Calculated properties

CePdAl [P-62m] was studied in r2SCAN, where its σ_abs/V for a small spherical nanoparticle in water at λ = 400–700 nm equals 19 μm²/μm³ and its σ_abs/V for a small spherical nanoparticle in water at λ = 700–1350 nm equals 5.2 μm²/μm³.
Within r2SCAN, CaRu4Si2 [Cmmm, #65] is found to have a Ca 3d contribution to N(E_F) in states per eV per Ca atom of 0.091, a Ru 4d contribution to N(E_F) in states per eV per Ru atom of 0.45 and a Si 3p contribution to N(E_F) in states per eV per Si atom of 0.10.
La6CoSn2S14 [P3] was studied in r2SCAN, where its abs(m_spin) on Co (SOC) equals 2.51 Bohr magnetons and its total spin moment (SOC included) equals 3.00 μB per formula unit.
Within r2SCAN, Mg4Ru5P2 [Pbam] is found to have a σ_abs/V for a small spherical nanoparticle in water at λ = 400–700 nm of 16 μm²/μm³ and a σ_abs/V for a small spherical nanoparticle in water at λ = 700–1350 nm of 7.5 μm²/μm³.
V6Au2CN [P4/mmm, #123] was studied in r2SCAN, where its modulus of elasticity in shear equals 131 GPa, its Young's modulus (Y) equals 321 GPa, its Poisson's ratio ν equals 0.22, its density ρ equals 9.40 g/cm³, its hydrostatic bulk modulus equals 192 GPa and its universal anisotropy equals 0.09.
Within r2SCAN+U+rVV10, K3Tl3CrBr8 [C2/m, #12] is found to have a K 3p electron count per atom (filled states) of 6.0, an occupied K 3p band center relative to the valence band maximum of -13.36 eV, a Tl 6s electron count per atom (filled states) of 1.9, an occupied Tl 6s band center relative to the valence band maximum of -4.44 eV, a Tl 6p electron count per atom (filled states) of 0.8 and a Cr 3d electron count per atom (filled states) of 4.6.
Within r2SCAN, VMo2Cr3 [Cmmm] is found to have an average Bader charge of V of 0.63 e, an average Bader charge of Mo of -0.32 e and an average Bader charge of Cr of 0.00 e.
LaZnGe [P-6m2, #187] was studied in r2SCAN, where its σ_abs/V for a small spherical nanoparticle in water at λ = 400–700 nm equals 13 μm²/μm³ and its σ_abs/V for a small spherical nanoparticle in water at λ = 700–1350 nm equals 3.3 μm²/μm³.